DFT results

| Formula | Symmetry | System | Functional | Remark | Result |
|---|---|---|---|---|---|
| WSi<sub>2</sub> | I4/mmm | C11b crystal, stretched in the [111] direction, cell otherwise free to relax | r²SCAN | - | distance between the Si-Si neighbours that the load stretches most (at 0% tensile strain) 2.628 Å; distance between the Si-Si neighbours that the load stretches most (at 1% tensile strain) 2.651 Å; distance between the Si-Si neighbours that the load stretches most (at 2.5% tensile strain) 2.687 Å; distance between the Si-Si neighbours that the load stretches most (at 5% tensile strain) 2.749 Å; distance between the Si-Si neighbours that the load stretches most (at 7.5% tensile strain) 2.808 Å; distance between the Si-Si neighbours that the load stretches most (at 10% tensile strain) 2.861 Å |
| WN | Pm-3m | Br trapped at a vacancy of W | r2SCAN+rVV10 on rescaled r2SCAN geometries | not checked against measurements; the lowest interstitial has a host atom off its site, which may take a high barrier to reach; in the undisturbed crystal it would dissolve less, bind to vacancies much more strongly and perhaps move faster; the small cell strains the interstitial, raising its energy | log10 of the vacancies per host atom needed to trap half of the Br (100 °C) -63.7; log10 of the vacancies per host atom needed to trap half of the Br (400 °C) -35.3; log10 of the vacancies per host atom needed to trap half of the Br (800 °C) -22.2 |